Q: What does harmonic transition-state theory on rev-vdW-DF2 give for RhF6* + SiCl3* → RhF5* + SiCl3F* on Si-terminated RhSi(011) (MnP-type, b < a < c) (remark: this method missed its lab check on barriers; no saddle, as the path falls straight to the products; further bonds break past the saddle)?
A: The common logarithm of the rate constant of the forward reaction in s⁻¹ per site, at 200 °C and unit coverages is 3.0, the common logarithm of the rate constant of the forward reaction in s⁻¹ per site, at 300 °C and unit coverages is 4.5, the common logarithm of the rate constant of the forward reaction in s⁻¹ per site, at 400 °C and unit coverages is 5.6 and the log10 of the reverse rate constant in s⁻¹ at 300 °C, per site at unit coverages is -9.6.